formula; symmetry; system; theory; d_min(Cl-Cu) [Å]; off-centre shift of chlorine relative to its lattice site [Å]
Cu; Fm-3m; Zn-Cl pair (Zn on Cu's site and Cl on Cu's site), 108-site supercell, 5.13 Å apart, on lattice sites 5.05 Å apart, sharing 1 host neighbour; r2SCAN; 2.57; 0.05